amorphous SiO2 with 1.4 free OH groups per nm², one impact of a neutral 25 eV Ne atom, incident along the normal, aimed at a point 0.1 Å from the highest Si atom, on a line that passes 1.28 Å from O at the top and 1.96 Å from H 0.1 Å above the top, slab at 0 K / r²SCAN molecular dynamics (remark: not checked against measurements; one trajectory, not a mean; a learned potential made the glass) / exit angle of the reflected Ne (from the normal) 54 degrees / scattering angle of the reflected Ne (from its incident direction) 126 degrees